Simulation summary

According to r²SCAN on r²SCAN+rVV10 geometries, an Al atom (in AlCl2; bonded to 2 Cl, and to 2 N and Ga of the surface) of reacted AlCl3 (split into AlCl2 (on Ga and N) and Cl (on Ga)) on clean GaN(10-10) surface (coverage 1.01 per nm²) (remark: other products may be lower) has a ground-state Bader charge of Al of 2.39 e, an atoms-in-molecules (AIM) charge on Al with the core vacancy present and its charge counted of 2.54 e and a number of electrons gained by the adsorbate on core-hole formation from Bader analysis, which overestimates the charge transfer of 0.46.